LDA gives W3N2 [R-3c] an average volume per atom of 11 Å^3/atom.
HISS predicts that ordered In0.5Al0.5Bi [Pmmn] has a density of states within about 0.2 eV of the Fermi energy of 0.340 states/eV per atom.
BEEF-vdW predicts that ZrSSe [P3m1] has an average volume per atom of 26 Å^3/atom.
HSE predicts that Sc2AsO [R-3m] (remark: doubtful: it includes the strain energy of another functional's geometry) has a formation energy per atom of -2.0 eV atom⁻¹.
B1WC gives Ba2LaTaO6 [R-3] (+2.4% equibiaxial strain in (10-10), other strain components zero) a calculated E_gap of 4.8 eV.
r²SCAN predicts that YPtPdIn [F-43m] has a density of states within about 0.2 eV of the Fermi energy of 0.449 states/eV per atom, a Fermi velocity averaged over the Fermi surface of 7.505 10⁵ m/s, a ħω_p (directional average) of 6.004 eV and an orientationally averaged ρλ figure of merit of 10.63 10⁻¹⁶ Ω m².
PET-OMat-S (machine-learned potential) gives InMnSn [P4/nmm] a GH of 30.45 GPa, a Hill-averaged Young's modulus of 77.10 GPa, an elastic constant C11 of 80.76 GPa, an elastic constant C12 of 41.19 GPa, an elastic constant C13 of 27.89 GPa and an elastic constant C33 of 148.6 GPa.
SCAN predicts that Y2GaAlN4 [I-4] (remark: doubtful) has an electron effective mass m* of 0.70 mₑ.